Crystal, Symmetry, System, Functional, Remark, Result, experiment
CuLaMg₂, "F-43m, no. 216", -, HSE, -, density of states within about 0.2 eV of the Fermi energy 0.357 states/eV per atom; Fermi-surface average of vF 4.231 10⁵ m/s, -
RbPCl₃F, "P1, no. 1", -, AM05, -, volume 31.1 Å3/atom, -
Mg₂SrBa₃As₄, "Cm, no. 8", -, LDA, -, volume 30.0 Å3/atom, -
ZnAgPt₂, "P4/mmm, no. 123", -, GGA-PBEsol, -, density of states within about 0.2 eV of the Fermi energy 0.331 states/eV per atom; G_VRH 61.55 GPa; VRH Young's modulus 167.1 GPa; C11 308.7 GPa; C12 116.9 GPa; C13 172.5 GPa, -
InAlRaTe₄, "I222, no. 23", -, GGA-PBEsol, -, computed band-gap energy 1.08 eV, -
Zn₅MgS₄Se₂, "P3m1, no. 156", -2% isotropic strain within the (0001) plane, optPBE-vdW, -, volume 21.4 Å3/atom, -
Al₃In₂As₄Sb, "Cm, no. 8", -, r²SCAN, -, volume 26.1 Å3/atom, -
AgCuFr₂SO₃, "Cm, no. 8", -, GGA-PBEsol, doubtful, mean high-frequency relative permittivity 4.557; direction-averaged n(0) 2.135, -
La2Ni2GeSi, P-6m2, -, RPA@r2SCAN, doubtful: it includes the strain energy of another functional's geometry, heat of formation -0.67 eV per atom, -
IrNbTaHf, "F-43m, no. 216", -, GGA-PBEsol, -, bulk modulus K 219 GPa, -
KIF₂, "P6₃/mmc, no. 194", -1.5% isotropic strain within the (10-10) plane, WC, -, ΔE vs. the undeformed cell 1.138 meV/atom; average of the two in-plane principal stresses (tension taken as positive) -0.483 GPa, -
PdTiGe, "P-6m2, no. 187", -, LDA, -, "ρλ figure of merit for basal-plane transport 31.50 10⁻¹⁶ Ω m²; bulk resistivity × MFP, c direction 8.265 10⁻¹⁶ Ω m²", -
AlCu, "P4/mmm, no. 123", -, GGA-PBEsol, without LO-TO splitting, highest Γ-point phonon frequency 262 cm^-1, -
CdAg₂GeS₄, "I-4, no. 82", -, r²SCAN, -, computed band-gap energy 1.26 eV, CdAg2GeS4 (orthorhombic): band gap = 2.32 eV
LuYCsF₇, "Amm2, no. 38", -, GGA-PBEsol, -, Debye temperature from elastic wave velocities 317.8 K, -
CSi₁₁, "Pmm2, no. 25", -, PET-OMAD-S (machine-learned potential), -, heat of formation 0.09 eV per atom, -